TASK run on interstitial O near the interface of SiO2 on the polar faces of 4H-SiC, 2.0 Å into the amorphous SiO2 from interface 2, the C face, (000-1), of 4H-SiC against SiO2, bonded to 1 O + 1 Si at charge 0, bonded to 2 Si at charge -2 (remark: one site in one model; its rebonding leaves an atom further out short of a bond; its depth differs with its charge; the same calculation in HSE06 missed its lab check) finished: (0/-1) charge transition level above the VBM of 4H-SiC = 0.23 eV